Calculated properties

When Co2PtNiSi4 [Pm, No. 6] (biaxially strained by +2% in the (010) plane, cell otherwise fixed) is calculated with DFT (PBE), the density of states within about 0.2 eV of the Fermi energy is 0.332 states/eV per atom. When CuCo3 [P-6m2, No. 187] (+2.25% shear deformation between [1-100] and [0001]) is calculated with DFT (PBE), the density of states within about 0.2 eV of the Fermi energy is 1.018 states/eV per atom, the Fermi velocity averaged over the Fermi surface is 2.767 10⁵ m/s, the spin polarization near E_F is -69.31 %, the maximum local spin moment is 1.731 Bohr magnetons and the strain energy E_s is 1.228 meV/atom. When HfV [P-6m2, No. 187] (using the TiV cell parameters) is calculated with DFT (PBE), the density of states within about 0.2 eV of the Fermi energy is 1.455 states/eV per atom and the Fermi velocity averaged over the Fermi surface is 2.739 10⁵ m/s. When WC-type vanadium nitride is calculated with DFT-LDA (remark: doubtful), the density of states within about 0.2 eV of the Fermi energy is 0.160 states/eV per atom. We ran DFT (PBEsol) on Zr2CN [R-3m, No. 166] (-1.5% strain applied along the [11-20] axis) and found that its density of states within about 0.2 eV of the Fermi energy is 0.252 states/eV per atom, its Fermi velocity averaged over the Fermi surface is 8.199 10⁵ m/s, its strain energy E_s is 3.829 meV/atom and its uniaxial stress σ (positive in tension) is -6.587 GPa. We ran SCAN on SbAlNAs [P3m1, No. 156] (using the GaAlNAs cell parameters) and found that its density of states within about 0.2 eV of the Fermi energy is 0.146 states/eV per atom. We ran DFT (PBEsol) on Pt3PdGeSi3 [Pm] (+3% biaxial strain in the (010) plane) and found that its density of states within about 0.2 eV of the Fermi energy is 0.268 states/eV per atom, its strain energy E_s is 16.10 meV/atom and its mean biaxial stress (tension positive) is 5.328 GPa. We ran DFT (PBE) on NaSrTa2O6 [Cmmm, No. 65] and found that its density of states within about 0.2 eV of the Fermi energy is 0.174 states/eV per atom. We ran DFT (PBE) on AuPdSnBi [P3m1, No. 156] (using the AuCuSnBi cell parameters) and found that its density of states within about 0.2 eV of the Fermi energy is 0.489 states/eV per atom. We ran DFT (PBEsol) on TaNb3As2N2 [Pmm2, No. 25] and found that its density of states within about 0.2 eV of the Fermi energy is 0.201 states/eV per atom. When HfTiN2 [P4/mmm] is calculated with AM05, the density of states within about 0.2 eV of the Fermi energy is 0.398 states/eV per atom and the Fermi velocity averaged over the Fermi surface is 7.522 10⁵ m/s. When ZrTa3Si4 [Pmm2] is calculated with rev-vdW-DF2, the density of states within about 0.2 eV of the Fermi energy is 0.451 states/eV per atom.